Simulation summary

One impact of a neutral 25 eV Ar atom on bare (-111)-oriented monoclinic HfO2 surface (incident along the normal, aimed at a point 0.1 Å from the highest atom, which is O, on a line that passes 0.10 Å from O at the top and 1.82 Å from Hf 0.9 Å below the top, slab at 0 K) was studied in r2SCAN+rVV10 on r2SCAN geometries (remark: not checked against measurements; one trajectory, not a mean), where its lasting energy change (of the relaxed slab and whatever left it, at rest, over the untouched slab and the free projectile) equals 1.79 eV.

Within r2SCAN+rVV10 on r2SCAN geometries, one impact of a neutral 25 eV Ar atom on Cl:Si0.5Ge0.5(100)-2×1 with one terminal Cl on each of the two atoms of every dimer (incident along the normal, on a line that passes 0.53 Å from Cl 2.0 Å above the top and 1.22 Å from Ge at the top, slab at 0 K) (remark: not checked against measurements; one trajectory, not a mean) is found to have a lasting energy change (of the relaxed slab and whatever left it, at rest, over the untouched slab and the free projectile) of 4.65 eV.

Within PBEsol on r2SCAN geometries, one impact of a neutral 35 eV Ar atom on (100)-oriented Si slab with a 2×1 reconstruction and every dimer atom singly terminated by F (incident along the normal, aimed at a point 0.1 Å from the highest Si atom, on a line that passes 0.59 Å from F 1.5 Å above the top and 0.10 Å from Si at the top, slab at 0 K) (remark: not checked against measurements; one trajectory, not a mean) is found to have a lasting energy change (of the relaxed slab and whatever left it, at rest, over the untouched slab and the free projectile) of 3.07 eV.